Calculated properties

crystal; space group; system; functional; result
monoclinic Rh2Pd3Bi4; P21/m, No. 11; -; r2SCAN+rVV10; "ρ 12.38 g/cc; energy relative to the most stable decomposition products 26 meV atom⁻¹; cohesion energy 4.13 eV atom⁻¹; total DOS at the Fermi energy 0.54 per eV per atom"
orthorhombic Co5Pd8S14; C222, No. 21; double counting: fixed, bands: pbesol, kelvin: 600; PBEsol+DMFT at 600 K with a fixed double counting, paramagnetic; "gap in the paramagnetic DMFT spectral function 0.0 eV; DMFT quasiparticle mass enhancement m*/mb 1.72; DMFT electronic specific heat coefficient per formula unit 49.6 mJ/(mol K²); maximum persistent local magnetic moment along one axis in the paramagnetic state (DMFT) 0.72 μ_B; maximum DMFT instantaneous local moment √⟨m_z²⟩ 1.69 μ_B"